Computed values

According to DFT-HSE06, the silver hafnium fluoride Ag2HfF7 (space group C2/c) has a computed minimum direct band gap of 0.93 eV and a computed SOC-corrected band gap of 0.74 eV.

According to r2SCAN+U shifted to the HSE06 gap, Li3MnRuO6 (space group C2) has a refractive index along c* at a wavelength of 589 nm of 2.31, a n (E ∥ a, λ = 589 nm) of 2.64 and a refractive index along the b axis at 589 nm of 2.65.